r2SCAN meta-GGA run on LiMg2Ga (Fm-3m) finished: G = 31 GPa, Young's modulus (Y) = 75 GPa
r2SCAN+rVV10 run on BeGeAs2 (I-42d) finished: G = 59 GPa, Young's modulus (Y) = 141 GPa
r2SCAN meta-GGA run on La3Mg7Ga4 (C2/m) finished: G = 34 GPa, Young's modulus (Y) = 83 GPa
r2SCAN meta-GGA run on YCoSi2 (Cmcm) finished: G = 66 GPa, Young's modulus (Y) = 169 GPa
r2SCAN meta-GGA run on CrB-type YSi (Cmcm) finished: G = 70 GPa, Young's modulus (Y) = 168 GPa
r2SCAN meta-GGA run on LaPt2Al5 (Immm) finished: G = 60 GPa, Young's modulus (Y) = 152 GPa
r2SCAN meta-GGA run on orthorhombic zinc tin nitride (Pna21) finished: G = 70 GPa, Young's modulus (Y) = 183 GPa
r2SCAN meta-GGA run on CaBi2Ta2O9 (Cmc21) finished: G = 67 GPa, Young's modulus (Y) = 159 GPa